1. Ge1 O4 Zr1 in I4₁/amd, (110) facet, 11.9 Å film: DFT (PBEsol) E_surf 1.1 J m⁻²